DFT results

- amorphous indium-zinc oxide (1:3 In:Zn), hydroxyl's O at an O vacancy holding two H (charge +2): r2SCAN ΔSCF (remark: a learned potential made the glass) site-to-site variation (1σ) in the O 1s core-level shift across 4 sites 0.12 eV
- InGaZnO4 (amorphous, quench rate = 270 K/ps), hydroxyl's O at an O vacancy holding two H (charge +2): HSE06 ΔSCF on r2SCAN geometries (remark: a learned potential made the glass; some sites include a lasting rearrangement of the glass) site-to-site variation (1σ) in the O 1s core-level shift across 8 sites 0.41 eV
- amorphous phase of In-Ga-Zn-O with 5:1:6 cation stoichiometry, hydroxyl's O at interstitial H (charge -1; with two electrons trapped on metals): HSE06 ΔSCF on r2SCAN geometries (remark: a learned potential made the glass; most sites may ionize in a larger cell; some sites aren't minima in HSE06; most sites include a lasting rearrangement of the glass; most sites are probably less stable than at charge +1) site-to-site variation (1σ) in the O 1s core-level shift across 16 sites 0.61 eV
- amorphous gallium-zinc oxide (1:5 Ga:Zn), O atom (of those within 4 Å) whose 1s level changes most at an O vacancy holding one H (charge -1; with two electrons trapped on metals): HSE06 ΔSCF on r2SCAN geometries (remark: not checked against measurements; a learned potential made the glass; some sites may ionize in a larger cell; most sites are probably less stable than at charge +1) site-to-site variation (1σ) in the O 1s core-level shift across 6 sites 0.41 eV
- amorphous In-Zn oxide (In:Zn = 1:1), hydroxyl's O at an O vacancy holding two H (charge +2): r2SCAN ΔSCF (remark: a learned potential made the glass; some sites aren't minima in HSE06) site-to-site variation (1σ) in the O 1s core-level shift across 4 sites 0.27 eV
- amorphous gallium-zinc oxide (2:1 Ga:Zn), O atom (of those within 4 Å) whose 1s level changes most at an O vacancy holding one H (charge -1; with two electrons trapped on metals): LAK ΔSCF on r2SCAN geometries (remark: not checked against measurements; a learned potential made the glass; some sites include a lasting rearrangement of the glass; most sites are probably less stable than at charge +1) site-to-site variation (1σ) in the O 1s core-level shift across 6 sites 0.57 eV
- In2O3 in the amorphous phase, hydroxyl's O at interstitial H (charge +1): HSE06 ΔSCF on r2SCAN geometries (remark: a learned potential made the glass; some sites aren't minima in HSE06; some sites include a lasting rearrangement of the glass) site-to-site variation (1σ) in the O 1s core-level shift across 16 sites 0.41 eV
- amorphous In-Ga-Zn oxide (In:Ga:Zn = 10:1:1), O atom (of those within 4 Å) whose 1s level changes most at interstitial H (charge -1): r2SCAN ΔSCF (remark: not checked against measurements; a learned potential made the glass; some sites include a lasting rearrangement of the glass; most sites probably have a lower form) site-to-site variation (1σ) in the O 1s core-level shift across 15 sites 0.48 eV
- amorphous In-Ga-Zn oxide (In:Ga:Zn = 1:1:4), O atom (of those within 4 Å) whose 1s level changes most at an O vacancy holding one H (charge +1): r2SCAN ΔSCF (remark: not checked against measurements; a learned potential made the glass; some sites include a lasting rearrangement of the glass) site-to-site variation (1σ) in the O 1s core-level shift across 12 sites 0.40 eV
- amorphous phase of In-Ga-Zn-O with 1:2:1 cation stoichiometry, O atom (of those within 4 Å) whose 1s level changes most at an O vacancy holding one H (charge +1): LAK ΔSCF on r2SCAN geometries (remark: not checked against measurements; a learned potential made the glass; some sites include a lasting rearrangement of the glass) site-to-site variation (1σ) in the O 1s core-level shift across 12 sites 0.35 eV
- Ga2O3 in the amorphous phase, O atom (of those within 4 Å) whose 1s level changes most at interstitial H (charge -1): LAK ΔSCF on r2SCAN geometries (remark: not checked against measurements; a learned potential made the glass; some sites aren't minima in HSE06; some sites include a lasting rearrangement of the glass; most sites probably have a lower form) site-to-site variation (1σ) in the O 1s core-level shift across 16 sites 0.55 eV
- amorphous phase of In-Ga-Zn-O with 1:3:2 cation stoichiometry, hydroxyl's O at interstitial H (charge +1): r2SCAN ΔSCF (remark: a learned potential made the glass) site-to-site variation (1σ) in the O 1s core-level shift across 21 sites 0.38 eV